DFT results

r2SCAN on HSE06 geometries run on Si-I, substitutional B dopant paired with Cr in an interstitial position (B_{Si}–Cr_{i}), charge +1, spin 2, about Cs symmetry, nucleus: Cr with 1 B at 2.23 Å and 9 Si at 2.47 to 2.82 Å, part of the defect and with the most spin (remark: not checked against measurements) finished: ⁵³Cr quadrupolar coupling constant CQ = -9.09 MHz